DFT results

Q: What does HSE06+D3(BJ) give for Sb$_2$S$_2$Te (R3m, rhombohedral) (remark: doubtful)?
A: The hole effective mass m$_h$* harmonically averaged over directions is 1.001 m_0.